{"compound": "BO₂N", "system": "2D sheet, uniaxial strain εyy = -0.5%, y in-plane and ⊥ shortest lattice vector", "method": "GGA-PBEsol", "remark": "without LO-TO splitting", "ω_max(Γ) [1/cm]": 1323}